{"formula": "4H-SiC", "sg": "P6₃mc, hexagonal", "case": "N–N defect pair (Nᵢ–N_C), 4H polytype, charge +1, spin 1/2, on the quasi-cubic site of C, about Cs symmetry, nucleus: Si with 2 N at 1.67 to 1.85 Å and 2 C at 1.86 Å, 2.45 Å from the atom with the most spin", "xc": "r2SCAN on HSE06 geometries", "remark": "the isotropic part lacks core polarization", "²⁹Si isotropic hf coupling (Axx + Ayy + Azz)/3 [MHz]": -106, "axial spin-dipolar term b of the ²⁹Si A-tensor (A∥ = a_iso + 2b) [MHz]": -3.57}
{"formula": "c-Si", "case": "Zn at an interstitial site (Znᵢ), charge +1, spin 1/2, about Td symmetry, nucleus: Si with 4 Si at 2.36 to 2.42 Å and 1 Zn at 2.47 Å, 2.47 Å from the atom with the most spin, mean of 4 alike", "xc": "r2SCAN on HSE06 geometries", "remark": "probably depends on the cell's size; the isotropic part lacks core polarization", "²⁹Si isotropic hf coupling (Axx + Ayy + Azz)/3 [MHz]": -48.9, "axial spin-dipolar term b of the ²⁹Si A-tensor (A∥ = a_iso + 2b) [MHz]": 1.13}
{"formula": "alpha-quartz SiO2", "sg": "P3221", "case": "C on Si's site next to interstitial H, charge 0, spin 1/2, about C1 symmetry, nucleus: Si with 4 O at 1.60 to 1.61 Å, 2.93 Å from the atom with the most spin", "xc": "PBEsol on HSE06 geometries", "remark": "this charge is never the stable one; the isotropic part lacks core polarization", "²⁹Si isotropic hf coupling (Axx + Ayy + Azz)/3 [MHz]": -18.7, "axial spin-dipolar term b of the ²⁹Si A-tensor (A∥ = a_iso + 2b) [MHz]": -2.54}